NaFeHf2O6 [#121]
functional: GGA-PBEsol
remark: not the ground state; doubtful: the gap is so narrow that the bands may be inverted
average electron effective mass: 1.27 m₀

Pb4SSe2Te [#12], +2% [010] uniaxial strain, lateral dimensions fixed
functional: LDA (VWN)
remark: doubtful: the gap is so narrow that the bands may be inverted
average electron effective mass: 0.12 m₀

InGa3P4 [#8], (100) biaxial strain, ε = +1.2%
functional: DFT-LDA
average electron effective mass: 0.10 m₀

Ba2SrTi3O9 [#6], +2.4% biaxial strain parallel to (001), zero out-of-plane strain
functional: WC
average electron effective mass: 0.77 m₀

NaCuH2O2 [C2]
functional: GGA-PBEsol
average electron effective mass: 1.11 m₀

MoSeTe [#160]
functional: r²SCAN
average electron effective mass: 0.49 m₀

empressite (AgTe), (001) biaxial strain, ε = -1.2%
functional: GGA-PBE
average electron effective mass: 0.17 m₀

strontium lanthanum gallate (SrLaGaO4) [#107]
functional: GGA-PBEsol
average electron effective mass: 0.64 m₀

Pb6SSe2Te3 [#5]
functional: GGA-PBE
remark: doubtful
average electron effective mass: 0.15 m₀

Ce2TiO6 [#164]
functional: optB88-vdW
remark: doubtful
average electron effective mass: 4.06 m₀

KYZr2O6 [#123]
functional: SCAN
average electron effective mass: 0.54 m₀

InGa3Se4 [#156]
functional: PBEsol+D3(BJ)
average electron effective mass: 0.08 m₀

ScPb2TaO6 [#12]
functional: GGA-PBEsol
average electron effective mass: 0.30 m₀

wurtzite SiGe [P63mc]
functional: revPBE
remark: doubtful
average electron effective mass: 0.13 m₀

Ge2SbAsTe5 [#156], +1.5% biaxial strain parallel to (0001), zero out-of-plane strain
functional: rev-vdW-DF2
remark: doubtful: the gap is so narrow that the bands may be inverted
average electron effective mass: 0.09 m₀

YGaAl2N4 [#156], with the lattice vectors of ScGaAl2N4
functional: PW91
average electron effective mass: 0.26 m₀

ScGaGeSiO7 [P1], -2% biaxial strain in the (001) plane
functional: optB88-vdW
average electron effective mass: 0.48 m₀

Sn4Se5S3 [Cm], +2% biaxial strain in the (010) plane, other dimensions held
functional: r²SCAN
average electron effective mass: 0.35 m₀

Ba3HfSn2O9 [Cmmm]
functional: GGA-PBE
average electron effective mass: 0.29 m₀

Si2GeO6 [#21], (010) biaxial strain, ε = -2%
functional: mBJ
average electron effective mass: 0.64 m₀

cubic perovskite PbSnO3 [Pm-3m]
functional: GGA-PBE
average electron effective mass: 0.22 m₀

cadmium pyroantimonate (Cd2Sb2O7) [#12]
functional: r²SCAN
average electron effective mass: 0.28 m₀

high-temperature clinoenstatite (magnesium metasilicate) [#15], (010) biaxial strain, ε = -0.5%
functional: GGA-PBE
average electron effective mass: 0.41 m₀

magnesium monosulfide (MgS) [#186], (0001) biaxial strain, ε = -1.5%
functional: GGA-PBEsol
average electron effective mass: 0.25 m₀

cubic K2PtBr6 [Fm-3m]
functional: r²SCAN
average electron effective mass: 0.47 m₀

Y3Sc2AlN6 [#8]
functional: r²SCAN
average electron effective mass: 0.25 m₀

LiCu7O4 [#12]
functional: PBE+D3(BJ)
average electron effective mass: 3.00 m₀

Al6As5Sb [#156], (0001) biaxial strain, ε = +1%
functional: GGA-PBE
average electron effective mass: 0.09 m₀

Al4PAs2Sb [Pmm2]
functional: GGA-PBEsol
average electron effective mass: 0.27 m₀

Ga4Al2P3Sb3 [#115], -2.4% [110] uniaxial strain
functional: GGA-PBE
remark: doubtful: the gap is so narrow that the bands may be inverted
average electron effective mass: 0.05 m₀

BiInS3 [R3c]
functional: GGA-PBEsol
average electron effective mass: 1.83 m₀

ScInAlN3 [C2/m], -3.6% biaxial strain in the (100) plane, other dimensions held
functional: DFT-LDA
remark: doubtful
average electron effective mass: 0.86 m₀